Relaxed structures from a DFT study of Nb on Ga's site in GaAs (F-43m)

They can include metastable forms and reference structures, such as a clean host or a free molecule. Learned potentials proposed many of the starting structures, and made any amorphous part.

A periodic cell (As108Ga107Nb, net moment 2 μB), relaxed in HSE06:
216
Lattice="0 0 -17.0037 17.0042 0 0 0 -17.0043 0" pbc="T T T"
Ga 11.327 -11.327 -17.002
Ga 5.678 -5.679 -17.002
Nb 0.005 -0.005 -16.999
As 7.086 -15.587 -15.587
As 12.75 -15.585 -15.586
As 9.917 -12.752 -15.586
As 15.585 -12.75 -15.586
As 4.266 -12.737 -15.584
As 1.417 -9.918 -15.587
As 7.089 -9.915 -15.584
As 12.752 -9.918 -15.586
As 4.252 -7.087 -15.586
As 9.915 -7.089 -15.585
As 15.587 -7.086 -15.587
As 1.418 -4.253 -15.586
As 7.086 -4.252 -15.586
As 12.737 -4.267 -15.584
As 4.253 -1.418 -15.586
As 9.918 -1.417 -15.587
As 1.466 -15.538 -15.538
As 15.538 -1.466 -15.538
Ga 5.672 -14.17 -14.169
Ga 11.335 -14.17 -14.169
Ga 2.835 -11.332 -14.169
Ga 8.503 -11.336 -14.168
Ga 14.17 -11.335 -14.169
Ga 0 -8.502 -14.168
Ga 5.669 -8.502 -14.168
Ga 11.336 -8.503 -14.168
Ga 2.835 -5.669 -14.169
Ga 8.502 -5.669 -14.168
Ga 14.17 -5.672 -14.169
Ga 5.669 -2.835 -14.169
Ga 11.332 -2.835 -14.169
Ga 8.502 0 -14.168
Ga 0 -14.147 -14.147
Ga -0.002 -2.858 -14.146
Ga 2.858 0.002 -14.146
Ga 14.147 0 -14.147
As 9.918 -15.586 -12.752
As 7.086 -12.752 -12.751
As 12.753 -12.753 -12.753
As 4.253 -9.918 -12.751
As 9.919 -9.919 -12.752
As 15.586 -9.918 -12.752
As 1.418 -7.086 -12.752
As 7.085 -7.085 -12.752
As 12.751 -7.086 -12.751
As 4.251 -4.251 -12.753
As 9.918 -4.253 -12.751
As 1.418 -1.418 -12.751
As 7.086 -1.418 -12.752
As 4.268 -15.584 -12.736
As 15.586 -15.586 -12.75
As 1.42 -12.737 -12.737
As 15.584 -4.268 -12.736
As 12.737 -1.42 -12.737
Ga 2.835 -14.17 -11.332
Ga 8.503 -14.169 -11.335
Ga 14.17 -14.17 -11.334
Ga 5.669 -11.336 -11.335
Ga 11.336 -11.336 -11.336
Ga 17.002 -11.327 -11.326
Ga 2.836 -8.502 -11.335
Ga 8.502 -8.502 -11.335
Ga 14.169 -8.503 -11.335
Ga 0.002 -5.678 -11.326
Ga 5.668 -5.668 -11.336
Ga 11.336 -5.669 -11.335
Ga 2.835 -2.835 -11.335
Ga 8.502 -2.836 -11.335
Ga 14.17 -2.835 -11.332
Ga 0 0 -11.335
Ga 5.678 -0.002 -11.326
Ga 11.327 0.002 -11.326
As 1.417 -15.587 -9.918
As 7.09 -15.586 -9.914
As 12.752 -15.586 -9.918
As 4.252 -12.752 -9.918
As 9.919 -12.752 -9.919
As 15.586 -12.752 -9.918
As 1.419 -9.915 -9.915
As 7.085 -9.919 -9.919
As 12.752 -9.919 -9.919
As 4.252 -7.085 -9.919
As 9.919 -7.085 -9.919
As 15.585 -7.09 -9.914
As 1.418 -4.252 -9.918
As 7.085 -4.252 -9.919
As 12.752 -4.252 -9.918
As 4.252 -1.418 -9.918
As 9.915 -1.419 -9.915
As 15.587 -1.417 -9.918
Ga 0 -14.169 -8.502
Ga 5.669 -14.169 -8.501
Ga 11.335 -14.169 -8.502
Ga 2.836 -11.336 -8.501
Ga 8.502 -11.336 -8.502
Ga 14.169 -11.335 -8.502
Ga 0 -8.503 -8.501
Ga 5.669 -8.502 -8.502
Ga 11.336 -8.502 -8.502
Ga 2.836 -5.669 -8.502
Ga 8.502 -5.669 -8.502
Ga 14.169 -5.669 -8.501
Ga 0 -2.836 -8.502
Ga 5.669 -2.836 -8.502
Ga 11.336 -2.836 -8.501
Ga 2.835 0 -8.502
Ga 8.503 0 -8.501
Ga 14.169 0 -8.502
As 4.252 -15.586 -7.086
As 9.915 -15.585 -7.089
As 15.587 -15.587 -7.086
As 1.418 -12.752 -7.087
As 7.085 -12.752 -7.085
As 12.751 -12.752 -7.086
As 4.252 -9.919 -7.085
As 9.919 -9.919 -7.085
As 15.585 -9.915 -7.089
As 1.419 -7.089 -7.089
As 7.085 -7.085 -7.085
As 12.752 -7.085 -7.085
As 4.253 -4.253 -7.087
As 9.919 -4.252 -7.085
As 15.586 -4.252 -7.086
As 1.417 -1.417 -7.086
As 7.089 -1.419 -7.089
As 12.752 -1.418 -7.087
Ga 5.678 -17.003 -5.677
Ga 2.835 -14.17 -5.669
Ga 8.502 -14.169 -5.669
Ga 14.169 -14.169 -5.672
Ga 0.002 -11.327 -5.677
Ga 5.668 -11.337 -5.668
Ga 11.336 -11.336 -5.668
Ga 2.836 -8.503 -5.668
Ga 8.502 -8.502 -5.668
Ga 14.169 -8.502 -5.669
Ga 5.669 -5.669 -5.668
Ga 11.336 -5.668 -5.668
Ga 17.002 -5.678 -5.677
Ga 2.835 -2.835 -5.672
Ga 8.503 -2.836 -5.668
Ga 14.17 -2.835 -5.669
Ga 0 0 -5.668
Ga 11.327 -0.002 -5.677
As 1.418 -15.585 -4.254
As 7.086 -15.586 -4.253
As 12.738 -15.584 -4.266
As 4.251 -12.753 -4.251
As 9.918 -12.752 -4.253
As 15.584 -12.738 -4.266
As 1.418 -9.918 -4.252
As 7.085 -9.919 -4.252
As 12.751 -9.918 -4.253
As 4.252 -7.086 -4.253
As 9.919 -7.085 -4.252
As 15.586 -7.086 -4.253
As 1.42 -4.267 -4.267
As 7.086 -4.253 -4.253
As 12.753 -4.251 -4.251
As 4.267 -1.42 -4.267
As 9.918 -1.418 -4.252
As 15.585 -1.418 -4.254
Ga 14.148 -17.002 -2.856
Ga 17.002 -14.148 -2.856
Ga 0 -2.857 -2.857
Ga 2.857 0 -2.857
Ga 5.67 -14.17 -2.835
Ga 11.332 -14.169 -2.835
Ga 2.835 -11.335 -2.835
Ga 8.502 -11.336 -2.835
Ga 14.169 -11.332 -2.835
Ga 0 -8.502 -2.835
Ga 5.669 -8.503 -2.835
Ga 11.335 -8.502 -2.835
Ga 2.835 -5.672 -2.835
Ga 8.503 -5.669 -2.835
Ga 14.17 -5.67 -2.835
Ga 5.672 -2.835 -2.835
Ga 11.335 -2.835 -2.835
Ga 8.502 0 -2.835
As 15.543 -15.543 -1.461
As 1.466 -1.466 -1.467
As 4.254 -15.586 -1.418
As 9.918 -15.587 -1.417
As 1.417 -12.75 -1.419
As 7.086 -12.752 -1.418
As 12.738 -12.738 -1.42
As 4.252 -9.918 -1.418
As 9.915 -9.915 -1.419
As 15.587 -9.918 -1.417
As 1.417 -7.086 -1.417
As 7.089 -7.09 -1.419
As 12.752 -7.086 -1.418
As 4.268 -4.268 -1.42
As 9.918 -4.252 -1.418
As 15.586 -4.254 -1.418
As 7.086 -1.417 -1.417
As 12.75 -1.418 -1.419
Ga 8.502 -14.169 0
Ga 2.857 -14.147 0
Ga 14.148 -14.148 -0.002
Ga 0 -11.336 0
Ga 5.678 -11.327 -0.002
Ga 2.835 -8.502 0
Ga 8.503 -8.503 0
Ga 14.169 -8.502 0
Ga 0 -5.669 0
Ga 11.327 -5.678 -0.002
Ga 2.858 -2.858 -0.002
Ga 14.147 -2.857 0
Ga 8.502 -2.836 0
Ga 5.669 0 0
Ga 11.336 0 0

A periodic cell (As108Ga107Nb, charge +1, net moment 1 μB), relaxed in HSE06:
216
Lattice="0 0 -17.0037 17.0042 0 0 0 -17.0043 0" pbc="T T T"
Ga 14.172 -14.172 -17
Ga 11.357 -11.357 -16.978
Nb 8.511 -8.511 -16.994
Ga 5.648 -5.648 -16.978
Ga 2.833 -2.833 -17
As 1.417 -15.586 -15.586
As 7.085 -15.59 -15.586
As 12.754 -15.589 -15.587
As 4.25 -12.754 -15.58
As 9.917 -12.762 -15.584
As 15.589 -12.754 -15.587
As 1.414 -9.919 -15.586
As 12.762 -9.917 -15.584
As 4.241 -7.086 -15.586
As 15.59 -7.085 -15.586
As 12.754 -4.25 -15.58
As 1.415 -4.249 -15.588
As 7.086 -4.241 -15.586
As 4.249 -1.415 -15.588
As 9.919 -1.414 -15.586
As 15.586 -1.417 -15.586
As 7.058 -9.945 -15.53
As 9.945 -7.058 -15.53
Ga 0 -14.172 -14.169
Ga 5.671 -14.175 -14.168
Ga 11.343 -14.177 -14.164
Ga 2.829 -11.333 -14.168
Ga 14.177 -11.343 -14.164
Ga 0 -8.502 -14.167
Ga 2.827 -5.661 -14.165
Ga 14.175 -5.671 -14.168
Ga 0 -2.832 -14.169
Ga 5.661 -2.827 -14.165
Ga 11.334 -2.829 -14.168
Ga 2.832 0 -14.169
Ga 8.502 0 -14.167
Ga 14.172 0 -14.169
Ga 8.523 -11.371 -14.129
Ga 5.634 -8.478 -14.13
Ga 11.371 -8.523 -14.128
Ga 8.478 -5.634 -14.13
As 4.25 -15.587 -12.754
As 9.92 -15.589 -12.752
As 15.588 -15.588 -12.753
As 1.417 -12.754 -12.754
As 12.755 -12.756 -12.751
As 15.588 -9.92 -12.752
As 1.416 -7.084 -12.752
As 4.248 -4.248 -12.752
As 15.587 -4.25 -12.754
As 1.416 -1.416 -12.753
As 7.084 -1.416 -12.752
As 12.754 -1.417 -12.754
As 7.08 -12.766 -12.735
As 4.239 -9.924 -12.737
As 9.923 -9.923 -12.735
As 7.081 -7.081 -12.734
As 12.766 -7.08 -12.735
As 9.924 -4.239 -12.737
Ga 2.833 -14.172 -11.336
Ga 8.507 -14.18 -11.325
Ga 14.173 -14.174 -11.334
Ga 0 -11.339 -11.336
Ga 5.667 -11.337 -11.325
Ga 11.345 -11.346 -11.324
Ga 2.825 -8.497 -11.326
Ga 8.503 -8.503 -11.323
Ga 14.18 -8.508 -11.325
Ga 0 -5.666 -11.336
Ga 5.659 -5.658 -11.323
Ga 11.337 -5.667 -11.325
Ga 2.831 -2.831 -11.334
Ga 8.497 -2.825 -11.326
Ga 14.172 -2.833 -11.336
Ga 0 0 -11.335
Ga 5.666 0 -11.336
Ga 11.339 0 -11.336
As 1.416 -15.587 -9.919
As 7.083 -15.592 -9.917
As 12.755 -15.589 -9.92
As 4.248 -12.756 -9.918
As 9.921 -12.757 -9.914
As 15.588 -12.755 -9.92
As 1.413 -9.921 -9.917
As 7.084 -9.92 -9.914
As 12.757 -9.921 -9.915
As 4.246 -7.083 -9.915
As 9.92 -7.084 -9.914
As 15.592 -7.084 -9.917
As 1.415 -4.249 -9.919
As 7.083 -4.246 -9.914
As 12.756 -4.248 -9.918
As 4.249 -1.415 -9.919
As 9.921 -1.413 -9.917
As 15.587 -1.416 -9.919
Ga 0 -14.172 -8.502
Ga 5.665 -14.175 -8.503
Ga 11.34 -14.174 -8.501
Ga 2.83 -11.339 -8.503
Ga 8.502 -11.34 -8.502
Ga 14.174 -11.34 -8.501
Ga 0.001 -8.502 -8.501
Ga 5.665 -8.502 -8.502
Ga 11.34 -8.502 -8.502
Ga 2.83 -5.665 -8.5
Ga 8.502 -5.665 -8.502
Ga 14.175 -5.665 -8.503
Ga 0 -2.833 -8.502
Ga 5.665 -2.83 -8.5
Ga 11.339 -2.83 -8.503
Ga 2.832 0 -8.502
Ga 8.502 -0.001 -8.501
Ga 14.172 0 -8.502
As 4.249 -15.589 -7.085
As 9.921 -15.591 -7.087
As 15.587 -15.587 -7.085
As 1.415 -12.755 -7.085
As 7.083 -12.757 -7.09
As 12.756 -12.756 -7.087
As 4.246 -9.92 -7.09
As 9.92 -9.92 -7.09
As 15.591 -9.921 -7.087
As 1.414 -7.083 -7.086
As 7.084 -7.084 -7.09
As 12.757 -7.083 -7.09
As 4.248 -4.248 -7.086
As 9.92 -4.246 -7.09
As 15.588 -4.249 -7.085
As 1.416 -1.416 -7.085
As 7.083 -1.414 -7.086
As 12.755 -1.415 -7.085
Ga 2.831 -14.173 -5.669
Ga 8.497 -14.18 -5.678
Ga 14.172 -14.172 -5.668
Ga 0 -11.339 -5.668
Ga 5.658 -11.346 -5.681
Ga 11.337 -11.337 -5.679
Ga 2.826 -8.507 -5.677
Ga 8.502 -8.502 -5.681
Ga 14.18 -8.497 -5.678
Ga 0 -5.666 -5.668
Ga 5.667 -5.667 -5.678
Ga 11.345 -5.658 -5.681
Ga 2.832 -2.832 -5.668
Ga 8.507 -2.826 -5.677
Ga 14.173 -2.831 -5.669
Ga 0 0 -5.669
Ga 5.666 0 -5.668
Ga 11.339 0 -5.668
As 1.415 -15.588 -4.251
As 7.084 -15.588 -4.252
As 12.754 -15.587 -4.25
As 4.248 -12.755 -4.253
As 9.924 -12.765 -4.268
As 15.586 -12.754 -4.25
As 1.415 -9.919 -4.252
As 7.079 -9.923 -4.271
As 12.765 -9.924 -4.268
As 4.241 -7.08 -4.266
As 9.923 -7.079 -4.271
As 15.588 -7.084 -4.252
As 1.417 -4.249 -4.251
As 7.08 -4.241 -4.266
As 12.755 -4.248 -4.253
As 4.249 -1.417 -4.251
As 9.919 -1.415 -4.252
As 15.588 -1.416 -4.251
Ga 8.477 -11.37 -2.876
Ga 5.636 -8.524 -2.872
Ga 11.37 -8.477 -2.876
Ga 8.524 -5.636 -2.872
Ga -0.001 -14.173 -2.834
Ga 5.661 -14.177 -2.839
Ga 11.333 -14.175 -2.835
Ga 2.826 -11.343 -2.84
Ga 14.175 -11.333 -2.835
Ga 0 -8.502 -2.837
Ga 2.829 -5.671 -2.836
Ga 14.177 -5.661 -2.839
Ga 0.001 -2.832 -2.835
Ga 5.671 -2.829 -2.836
Ga 11.343 -2.826 -2.84
Ga 2.832 -0.001 -2.835
Ga 8.502 0 -2.837
Ga 14.172 0.001 -2.835
As 9.941 -9.94 -1.481
As 7.073 -7.074 -1.466
As 4.249 -15.589 -1.417
As 9.919 -15.59 -1.418
As 15.586 -15.587 -1.417
As 1.415 -12.755 -1.417
As 7.087 -12.764 -1.419
As 12.753 -12.753 -1.423
As 4.24 -9.917 -1.42
As 15.59 -9.919 -1.418
As 1.414 -7.084 -1.418
As 12.764 -7.087 -1.419
As 4.252 -4.252 -1.424
As 9.917 -4.24 -1.42
As 15.589 -4.249 -1.417
As 1.418 -1.418 -1.417
As 7.084 -1.414 -1.418
As 12.755 -1.415 -1.417
Ga 2.832 -14.172 -0.003
Ga 8.503 -14.181 0.001
Ga 5.645 -11.359 -0.029
Ga 0 -11.339 0
Ga 2.823 -8.502 0
Ga 14.181 -8.503 0.001
Ga 0 -5.666 0
Ga 11.359 -5.645 -0.029
Ga 8.502 -2.823 0
Ga 14.172 -2.832 -0.003
Ga 0 0 0
Ga 5.666 0 0
Ga 11.339 0 0

A periodic cell (As108Ga107Nb, charge +1, net moment 1 μB), relaxed in HSE06:
216
Lattice="0 0 -17.0037 17.0042 0 0 0 -17.0043 0" pbc="T T T"
Ga 14.133 -14.139 -16.982
Ga 11.328 -11.328 -16.999
Ga 5.679 -5.678 -16.998
Ga 2.875 -2.869 -16.983
Nb 0.01 -0.009 -16.995
As 1.474 -15.561 -15.56
As 7.09 -15.586 -15.586
As 12.733 -15.581 -15.583
As 4.267 -12.742 -15.582
As 9.914 -12.749 -15.586
As 15.584 -12.743 -15.589
As 1.418 -9.916 -15.587
As 7.087 -9.915 -15.585
As 12.752 -9.917 -15.587
As 4.252 -7.087 -15.586
As 9.917 -7.089 -15.585
As 15.586 -7.088 -15.587
As 1.42 -4.26 -15.589
As 7.09 -4.255 -15.585
As 12.736 -4.262 -15.582
As 4.269 -1.421 -15.583
As 9.914 -1.418 -15.586
As 15.524 -1.438 -15.565
Ga 5.679 -14.17 -14.168
Ga 11.323 -14.16 -14.16
Ga 2.836 -11.331 -14.172
Ga 8.502 -11.332 -14.166
Ga 14.165 -11.329 -14.163
Ga 0 -8.502 -14.167
Ga 5.668 -8.503 -14.167
Ga 11.336 -8.502 -14.167
Ga 2.84 -5.675 -14.163
Ga 8.503 -5.673 -14.166
Ga 14.169 -5.673 -14.173
Ga 5.68 -2.844 -14.161
Ga 11.325 -2.835 -14.169
Ga 8.502 0 -14.166
Ga 14.128 -16.979 -14.135
Ga 16.975 -14.147 -14.147
Ga 0.026 -2.855 -14.149
Ga 2.876 -0.021 -14.135
As 1.424 -12.752 -12.752
As 7.086 -12.75 -12.75
As 12.751 -12.751 -12.751
As 4.25 -9.919 -12.752
As 9.92 -9.918 -12.751
As 15.587 -9.917 -12.751
As 1.417 -7.087 -12.752
As 7.085 -7.087 -12.751
As 12.754 -7.085 -12.752
As 4.253 -4.254 -12.751
As 15.581 -4.251 -12.753
As 4.269 -15.583 -12.74
As 9.914 -15.585 -12.749
As 15.585 -15.589 -12.742
As 9.918 -4.254 -12.75
As 1.42 -1.415 -12.744
As 7.09 -1.419 -12.749
As 12.736 -1.422 -12.741
Ga 11.326 -16.999 -11.326
Ga 2.836 -14.174 -11.331
Ga 8.501 -14.167 -11.331
Ga 14.165 -14.163 -11.329
Ga 5.668 -11.335 -11.334
Ga 11.335 -11.333 -11.333
Ga 17.001 -11.335 -11.334
Ga 2.835 -8.502 -11.334
Ga 8.502 -8.502 -11.334
Ga 14.17 -8.502 -11.334
Ga 0.004 -5.67 -11.334
Ga 5.67 -5.672 -11.333
Ga 11.337 -5.67 -11.334
Ga 2.84 -2.841 -11.329
Ga 8.503 -2.838 -11.332
Ga 14.169 -2.831 -11.331
Ga 0.001 -0.001 -11.325
Ga 5.68 -0.006 -11.326
As 1.418 -15.587 -9.916
As 7.087 -15.586 -9.914
As 12.752 -15.586 -9.918
As 4.25 -12.752 -9.919
As 9.919 -12.751 -9.918
As 15.587 -12.751 -9.917
As 1.418 -9.92 -9.92
As 7.085 -9.919 -9.919
As 12.753 -9.918 -9.918
As 4.251 -7.086 -9.918
As 9.919 -7.085 -9.919
As 15.588 -7.085 -9.92
As 1.417 -4.252 -9.917
As 7.085 -4.253 -9.918
As 12.754 -4.252 -9.92
As 4.252 -1.418 -9.918
As 9.917 -1.419 -9.915
As 15.586 -1.417 -9.916
Ga 0 -14.169 -8.502
Ga 5.669 -14.168 -8.502
Ga 11.336 -14.168 -8.501
Ga 2.835 -11.334 -8.502
Ga 8.502 -11.335 -8.502
Ga 14.17 -11.334 -8.501
Ga 0 -8.503 -8.502
Ga 5.669 -8.502 -8.502
Ga 11.335 -8.502 -8.502
Ga 2.835 -5.67 -8.502
Ga 8.502 -5.67 -8.502
Ga 14.17 -5.671 -8.503
Ga 0 -2.837 -8.502
Ga 5.669 -2.837 -8.502
Ga 11.336 -2.837 -8.502
Ga 2.837 0 -8.502
Ga 8.503 0 -8.501
Ga 14.168 0 -8.502
As 4.252 -15.587 -7.086
As 9.918 -15.586 -7.088
As 15.586 -15.587 -7.088
As 1.416 -12.752 -7.087
As 7.085 -12.751 -7.087
As 12.754 -12.752 -7.085
As 4.251 -9.918 -7.086
As 9.919 -9.919 -7.086
As 15.588 -9.92 -7.084
As 1.418 -7.084 -7.085
As 7.085 -7.085 -7.086
As 12.753 -7.086 -7.086
As 4.25 -4.252 -7.085
As 9.92 -4.253 -7.087
As 15.587 -4.253 -7.087
As 1.418 -1.417 -7.088
As 7.087 -1.419 -7.089
As 12.752 -1.417 -7.087
Ga 5.679 -16.999 -5.677
Ga 2.839 -14.163 -5.675
Ga 8.504 -14.167 -5.672
Ga 14.168 -14.173 -5.673
Ga 0.004 -11.336 -5.669
Ga 5.67 -11.334 -5.671
Ga 11.336 -11.335 -5.67
Ga 2.835 -8.502 -5.67
Ga 8.502 -8.502 -5.67
Ga 14.17 -8.503 -5.67
Ga 5.668 -5.67 -5.669
Ga 11.335 -5.672 -5.671
Ga 17.001 -5.67 -5.67
Ga 2.836 -2.831 -5.673
Ga 8.502 -2.838 -5.672
Ga 14.165 -2.841 -5.676
Ga 0 0 -5.679
Ga 11.327 -0.005 -5.676
As 1.418 -15.588 -4.261
As 7.09 -15.585 -4.256
As 12.738 -15.583 -4.262
As 4.252 -12.751 -4.254
As 9.918 -12.75 -4.254
As 15.581 -12.754 -4.25
As 1.416 -9.917 -4.253
As 7.085 -9.918 -4.253
As 12.754 -9.919 -4.253
As 4.25 -7.085 -4.252
As 9.919 -7.087 -4.253
As 15.587 -7.087 -4.253
As 1.424 -4.252 -4.252
As 7.086 -4.254 -4.254
As 12.751 -4.253 -4.254
As 4.267 -1.422 -4.263
As 9.914 -1.418 -4.255
As 15.584 -1.415 -4.262
Ga 2.874 -16.981 -2.868
Ga 0.026 -14.151 -2.854
Ga 16.975 -2.857 -2.857
Ga 14.132 -0.022 -2.866
Ga 5.681 -14.161 -2.843
Ga 11.327 -14.169 -2.835
Ga 2.839 -11.33 -2.841
Ga 8.504 -11.332 -2.837
Ga 14.168 -11.332 -2.831
Ga 0 -8.502 -2.836
Ga 5.668 -8.502 -2.836
Ga 11.336 -8.503 -2.836
Ga 2.836 -5.673 -2.831
Ga 8.501 -5.673 -2.837
Ga 14.165 -5.675 -2.841
Ga 5.679 -2.835 -2.835
Ga 11.323 -2.844 -2.844
Ga 8.502 0 -2.838
As 4.27 -15.583 -1.422
As 9.914 -15.586 -1.418
As 15.539 -15.576 -1.43
As 1.418 -12.743 -1.416
As 7.09 -12.749 -1.419
As 12.739 -12.743 -1.422
As 4.252 -9.918 -1.418
As 9.918 -9.916 -1.419
As 15.586 -9.916 -1.418
As 1.418 -7.088 -1.418
As 7.087 -7.09 -1.419
As 12.752 -7.086 -1.418
As 4.269 -4.264 -1.422
As 9.914 -4.255 -1.419
As 15.585 -4.262 -1.415
As 1.474 -1.442 -1.444
As 7.09 -1.418 -1.418
As 12.733 -1.421 -1.423
Ga 8.502 -14.167 0
Ga 2.874 -14.137 -0.024
Ga 0 -11.325 0
Ga 5.678 -11.328 -0.005
Ga 2.837 -8.502 0
Ga 8.503 -8.503 0
Ga 14.168 -8.502 0
Ga 0.001 -5.679 0.001
Ga 11.326 -5.677 -0.005
Ga 14.128 -2.868 -0.025
Ga 8.502 -2.838 0
Ga 5.681 -0.001 0
Ga 11.323 0 0
